First-principles data

Q: What does harmonic transition-state theory on optB88-vdW//rev-vdW-DF2 give for the reaction Ru(PhEt)(chd)* + O* → Ru(cyclo[C(CHCH3)CHCHCHCHCH])(chd)* + OH* on Ru(0001) precovered with 5.0 O per nm² (1.59 nm² cell, PhEt: ethylbenzene, chd: 1,3-cyclohexadiene) (remark: the same calculation in rev-vdW-DF2 missed its lab check on clean surfaces' barriers; may be too fast, as any rise to the separated fragments isn't counted)?
A: The log10 of the forward rate constant in site⁻¹ s⁻¹ at 200 °C and unit coverages is -0.8, the log10 of the forward rate constant in site⁻¹ s⁻¹ at 300 °C and unit coverages is 1.8 and the log10 of the forward rate constant in site⁻¹ s⁻¹ at 400 °C and unit coverages is 3.6.

Task: estimate the harmonic transition-state theory on rev-vdW-DF2 result for NH3* + F* -> NH2* + HF* on Mo (110) (remark: this method missed its lab check on barriers).
Answer: log10 of the forward rate constant in site⁻¹ s⁻¹ at 200 °C and unit coverages 2.7, log10 of the forward rate constant in site⁻¹ s⁻¹ at 300 °C and unit coverages 4.3, log10 of the forward rate constant in site⁻¹ s⁻¹ at 400 °C and unit coverages 5.5 and lg(k_rev/s⁻¹) at 300 °C, site-normalised, unit coverages 10.7

Q: What does harmonic transition-state theory on optB88-vdW//rev-vdW-DF2 give for the reaction Zn(acac)* → Zn* + acac* on Rh(111) (acac: acetylacetonate) (remark: the same calculation in rev-vdW-DF2 missed its lab check on barriers)?
A: The decadic logarithm of the forward rate coefficient in s⁻¹ at 200 °C is 8.1, the decadic logarithm of the forward rate coefficient in s⁻¹ at 300 °C is 8.8, the decadic logarithm of the forward rate coefficient in s⁻¹ at 400 °C is 9.4 and the lg(k_rev/s⁻¹) at 300 °C, site-normalised, unit coverages is 9.8.

Q: What does harmonic transition-state theory on optB88-vdW//rev-vdW-DF2 give for N2H4* + F* -> NH2NH* + HF* on Ir (211) (remark: the same calculation in rev-vdW-DF2 missed its lab check on barriers)?
A: The log10 of the forward rate constant in site⁻¹ s⁻¹ at 200 °C and unit coverages is 10.5, the log10 of the forward rate constant in site⁻¹ s⁻¹ at 300 °C and unit coverages is 10.9, the log10 of the forward rate constant in site⁻¹ s⁻¹ at 400 °C and unit coverages is 11.1 and the lg(k_rev/s⁻¹) at 300 °C, site-normalised, unit coverages is 12.8.